Calculations on the band of the O-H stretch of OH bonded to Hf (the lower in wavenumber of 2 such; one mode per cell) at the reacting site after the step Hf-O-H* + SiCl4 → Hf-O-SiCl3* + HCl (earlier: HfCl4 binds at O-H and loses Cl as HCl, then H2O replaces the grafted group's Cl with OH, releasing HCl (three times)) on α-cristobalite SiO2(101) surface with 4.9 single silanol groups per nm² (slab model with a cell area of 1.6 nm²) with r2SCAN+rVV10 (remark: such values missed their lab check in r2SCAN+rVV10; the product may have lower forms) yield a harmonic normal-mode frequency of 3812 cm⁻¹, a ν_anh (Morse estimate) of 3628 cm⁻¹ and a vibrational wavenumber in the harmonic approximation with hydrogen exchanged for deuterium of 2774 cm⁻¹.

Calculations on the band of the symmetric C-H stretch of CH3 bonded to Si (one mode per cell) at the reacting site after the step SiH3CH3(g) → SiH2CH3* + H* (at neighbouring atoms of two dimers in one row (bare Si and bare Ge)) on clean 2×1-reconstructed Si(001) surface (slab model with a cell area of 2.4 nm²) with PBEsol (remark: the product may have lower forms) yield a harmonic normal-mode frequency of 2939 cm⁻¹.